DFT results

Formula & Symmetry & System & Functional & Remark & Result \\
\hline
single Re atom on freestanding monolayer 1H-MoS2 with an O_S substitutional defect in the upper face & - & - & HSE06+rVV10 on r²SCAN+rVV10 geometries & not checked against measurements & Eb for penetration through the sheet, from the most stable site 2.75 eV \\
4H-CSi & P63mc & oxygen at an interstitial site (O_i), net spin moment: 1 μB for charge -1, 0 μB for charge -2, metastable defect configuration for charge -1 & r²SCAN & one charge is never the lowest (negative U); this method missed its lab check & ε(-/2-) − Ev 0.62 eV; Ec − ε(-/2-) 1.99 eV \\
O vacancy near the interface of Hf0.5Zr0.5O2/SiO2 on the Si(001) substrate & - & 0.8 Å into the amorphous SiO2 from interface 3, the second interface of SiO2 with Hf0.5Zr0.5O2, at a site bonded to 1 Hf + 1 Si + 1 Zr, Fermi level at the VBM of Si, against O2 molecules & r²SCAN & one site in one model; the defect moves or rebonds away from this site; not converged with the cell's size; not checked against measurements & defect formation energy in charge state 0 5.43 eV \\
CHCHCHCHCHCH* dissociation to CHCHCHCHCHC* + H* at the (111) surface of rhodium & - & - & RPBE//rev-vdW-DF2 & not checked against measurements & reaction energy at infinite separation of the adsorbed species -0.12 eV \\
B4Ti3 & Immm & r2SCAN-relaxed structure, a < b < c & r²SCAN & - & a-axis ρ₀λ figure of merit in the constant-mean-free-path approximation 8.60 ×10⁻¹⁶ Ω m²; ρλ along the b axis at constant λ 19.5 ×10⁻¹⁶ Ω m²; resistivity–mean free path product for transport along c, constant-λ approximation 21.4 ×10⁻¹⁶ Ω m²; ρλ (constant λ, from direction-averaged σ) 14.0 ×10⁻¹⁶ Ω m² \\
SiO2 (amorphous, surface OH: 4.1 nm⁻²) & - & band of the bend of OH bonded to Si (the higher in wavenumber of 2 such; one mode per cell) at the reacting site before the step O-H* + O-SiH3* → (O)2SiH2* + H2 (earlier: SiH3(NiPr2) binds at O-H and loses NiPr2 as HNiPr2), slab model with a cell area of 1.5 nm² & rev-vdW-DF2 & such values missed their lab check in r2SCAN+rVV10; one small patch, and a learned potential made the glass & harmonic vibrational frequency 1108 cm-1 \\
Si & - & substitutional sulfur dopant next to a substitutional carbon dopant (SSi–CSi), charge 0, atom: C with 3 Si at 1.86 to 1.87 Å, part of the defect & r²SCAN ΔSCF & such values missed their lab check; one k-point can split like atoms by about 0.3 eV & C 1s core-level binding energy shift relative to substitutional C on the Si site in charge state 0 -1.96 eV; initial-state C 1s binding-energy shift with respect to the C_Si defect with charge 0 -1.81 eV; final-state relaxation contribution to the C 1s BE shift (reference: C on the Si sublattice at charge 0) -0.15 eV \\
N2TaTi & I41/amd & vacancy-mediated nickel diffusion, ordered-alloy cell, substitutional defect at N as a complex with a N monovacancy & r²SCAN & this method missed its lab check & diffusion activation energy at constant vacancy concentration 2.55 eV \\
gaseous TeMe(NHMe) & - & - & PBE0-D3(BJ) & - & coordination bond length Te-C, central atom to ligand 2.145 Å; coordination bond length Te-N, central atom to ligand 2.012 Å; IAO charge on the central Te 0.45 e; net atomic charge of the central tellurium atom by Bader partitioning 0.67 e \\
SiBrI2 adsorbed on Si-terminated Mo3Si(110) & - & - & rev-vdW-DF2 & this method missed its lab check & formation energy referenced to gas-phase HBr, SiH4, HI and H2 -4.36 eV \\
(Zn, Hf)-codoped w-GaN with Zn on 4.17% and Hf on 4.17% of cation sites & - & relaxed lattice parameters and positions (zero stress), one Ga44Zn2Hf2N48 SQS, no configurational averaging & r²SCAN+rVV10 & not checked against measurements & ε⊥^S (static, E ⊥ c) 9.80; ε∥(0) for E ∥ c at fixed strain 11.01 \\
a-InGaZnO4 cooled at a rate of 270 × 10¹² K/s & - & Ga atom (bonded to 4 O at 1.84 to 1.85 Å) (the lower in coupling of 2 such), no defects, quench #6 & r²SCAN & such values missed their lab check; a learned potential made the glass & ⁷¹Ga QCC (C_Q) 10.7 MHz; electric-field-gradient (EFG) asymmetry η 0.19 \\